Simulation summary

Q: What does r2SCAN+U give for CuRu2O6 (space group P4_2/mnm, #136)?
A: The volume is 10.3 Å³/atom.